Simulation summary

compound, symmetry, system, functional, calculated minimum direct band gap [eV]
IrAlF6, R-3, "(10-10) surface, 7.1 Å film", DFT (LDA), 0.331